At the SevenNet-l3i5 (machine-learned potential) level, CdSr2H6 (#139) (remark: doubtful: it relaxed to a cell whose proportions differ from the given one's by over 8%) shows a lowest ω_opt(Γ) (< 0 if imaginary) of 62.20 cm⁻¹. According to PET-MAD-S 1.6 (machine-learned potential), NbSi5C6 (#115) has a lowest ω_opt(Γ) (< 0 if imaginary) of 126.1 cm⁻¹. According to MACE-MPA-0 (machine-learned potential), IrV7 (#139) has a lowest ω_opt(Γ) (< 0 if imaginary) of 124.4 cm⁻¹. According to MACE-MPA-0 (machine-learned potential), SnCu14Mn (#123) has a lowest ω_opt(Γ) (< 0 if imaginary) of 71.34 cm⁻¹. According to PBEsol, PtNb2 (#140) has a lowest ω_opt(Γ) (< 0 if imaginary) of 90.32 cm⁻¹, a power reflection coefficient at 589 nm of 60.01 %, a real part of the complex refractive index at 589 nm of 3.665, an absorption index k at 589 nm of 3.860, a real part of the complex refractive index at 193 nm of 1.393 and an absorption index k at 193 nm of 2.163. At the r2SCAN level, Hg2Mg2S3Te (#160) shows a lowest ω_opt(Γ) (< 0 if imaginary) of 20.54 cm⁻¹. According to PBEsol, Ru3UB2 (#191) has a lowest ω_opt(Γ) (< 0 if imaginary) of 25.61 cm⁻¹. According to PBEsol, wurtzite-derived BeSiN2 (-1.6% uniaxial strain along [010]) has a lowest ω_opt(Γ) (< 0 if imaginary) of 288.6 cm⁻¹, a mean clamped-ion dielectric constant of 4.599 and a static refractive index n(0) averaged over directions of 2.144.